{"compound": "low-density amorphous InGaZnO4 (4.75 g/cm³)", "system": "O atom (neighbours Ga at 1.90 Å (which has 3 O), In at 2.21 Å (6 O), In at 2.23 Å (5 O), Zn at 2.35 Å (4 O); 2.82 Å from the defect) at an O vacancy holding one H (charge 0; as H on metal; the missing O was bonded to 2 In, 1 Ga and 1 Zn; nearest metals In at 1.9 Å, In at 2.5 Å, Zn at 2.6 Å, Ga at 2.9 Å and Zn at 3.4 Å)", "method": "HSE06 on r²SCAN geometries", "remark": "not checked against measurements; a learned potential made the glass; it may ionize in a larger cell; this form is never the stable one in HSE06", "A_iso(¹⁷O) [MHz]": -117, "smallest-magnitude principal component of the oxygen-17 hyperfine interaction [MHz]": -105, "intermediate-magnitude principal value of the ¹⁷O hyperfine tensor [MHz]": -105, "¹⁷O hyperfine tensor eigenvalue of greatest magnitude [MHz]": -142}
{"compound": "amorphous ternary oxide containing indium and zinc in a mole ratio of 5 to 1", "system": "O atom (neighbours Zn at 1.92 Å (which has 4 O), In at 2.08 Å (5 O), In at 2.26 Å (6 O); 2.75 Å from the defect) at an O vacancy with one H 2.6 Å away (charge 0; as H on metal; the missing O was bonded to 3 In; the metals nearest to the vacant site are In at 2.0 Å, In at 2.1 Å, In at 2.3 Å, Zn at 3.3 Å and Zn at 3.3 Å)", "method": "LAK on r²SCAN geometries", "remark": "not checked against measurements; a learned potential made the glass; it may ionize in a larger cell; this form is never the stable one in HSE06", "A_iso(¹⁷O) [MHz]": -50.4, "smallest-magnitude principal component of the oxygen-17 hyperfine interaction [MHz]": -39.5, "intermediate-magnitude principal value of the ¹⁷O hyperfine tensor [MHz]": -39.8, "¹⁷O hyperfine tensor eigenvalue of greatest magnitude [MHz]": -71.9}